NbTaY2N4O2 (space group Pm) was studied in LAK (remark: doubtful), where its electron effective mass m* equals 1.27 mₑ.
Sn6ZrHfS16 (space group Cm) was studied in rev-vdW-DF2 (remark: doubtful), where its electron effective mass m* equals 0.48 mₑ.
Within LDA, AlInSi2S6 (space group P312) is found to have an electron effective mass m* of 0.21 mₑ.
GaYI4 (space group C2/m) was studied in rVV10 (remark: doubtful), where its electron effective mass m* equals 0.82 mₑ.
An atomically thin sheet of SnGeO3 (space group R-3) (number of layers: 2) was studied in rVV10, where its electron effective mass m* equals 0.80 mₑ.
BiLi3O4 (space group I-43m) was studied in HSE06, where its electron effective mass m* equals 0.52 mₑ.
An atomically thin sheet of Hf5S6Se4 (space group C2/m) (number of layers: 1) was studied in HSE06+D3(BJ) (remark: doubtful), where its electron effective mass m* equals 0.61 mₑ.
Within HISS+SOC, AgLaCaTe3 (space group P2_1/m) is found to have an electron effective mass m* of 0.36 mₑ.
HfCa6Se6S2 (space group I4/mmm) was studied in HSE06, where its electron effective mass m* equals 0.53 mₑ.
Li2SeI6 (space group R-3) was studied in PBEsol+D3(BJ), where its electron effective mass m* equals 0.82 mₑ.
Rb2TeBrCl3I2 (space group Cm) was studied in LAK (remark: doubtful), where its electron effective mass m* equals 0.58 mₑ.
Within r2SCAN, HgZn3S2Se2 (space group C2) is found to have an electron effective mass m* of 0.13 mₑ.
beta-V2O5 was studied in r2SCAN+rVV10, where its electron effective mass m* equals 1.08 mₑ.
PbSn2S2Se (space group Cmc21) was studied in PBEsol, where its electron effective mass m* equals 0.31 mₑ.
Within r2SCAN, ZnCN2 (space group R-3m) is found to have an electron effective mass m* of 0.67 mₑ.
Within r2SCAN+D3(BJ), an atomically thin sheet of PdP2S6 (space group C2) (number of layers: 3) is found to have an electron effective mass m* of 0.59 mₑ.
CdZn5B2P2O14 (space group P1) was studied in PBEsol, where its electron effective mass m* equals 0.44 mₑ.
Within r2SCAN, Bi2MnMgS4Br2 (space group C2/m) (remark: not the ground state) is found to have an electron effective mass m* of 0.45 mₑ.
Within GFN1-xTB (tight binding), B4PN3 (space group Imm2) is found to have an electron effective mass m* of 0.83 mₑ.
Within LDA, AuSr2N (space group R3m) is found to have an electron effective mass m* of 0.16 mₑ.
Within rVV10, a sheet of RhBr3 (space group C2/m) (1 layer) is found to have an electron effective mass m* of 1.79 mₑ.
Within r2SCAN, MnMgRbCsF6 (space group Pmmm) (remark: doubtful) is found to have an electron effective mass m* of 3.49 mₑ.
K2Ge2F4ICl (space group Pm) was studied in LDA (remark: doubtful), where its electron effective mass m* equals 0.38 mₑ.
Within r2SCAN, BeZn3S4 (space group I-42m) is found to have an electron effective mass m* of 0.24 mₑ.
An atomically thin sheet of In2S3 (space group Cmc2_1) (number of layers: 2) was studied in rVV10, where its electron effective mass m* equals 0.18 mₑ.
Ta2BaS6 (space group C2/m) was studied in PBEsol (remark: doubtful), where its electron effective mass m* equals 0.79 mₑ.
Within SCAN+rVV10, Ga5PAs4 (space group I-4m2) is found to have an electron effective mass m* of 0.05 mₑ.
MgCa3S2O2 (space group Cmmm) was studied in PBEsol, where its electron effective mass m* equals 0.42 mₑ.
SnSrO2 (space group Pmmn) was studied in MS0 (remark: doubtful), where its electron effective mass m* equals 0.68 mₑ.
TaCsSBr4 (space group C2) was studied in vdW-DF-cx, where its electron effective mass m* equals 1.31 mₑ.
Within PBEsol, CdMg2S2Se (space group Cmc2_1) is found to have an electron effective mass m* of 0.21 mₑ.
Within r2SCAN, Zr2FePtSb2 (space group I-42d) (remark: doubtful) is found to have an electron effective mass m* of 1.95 mₑ.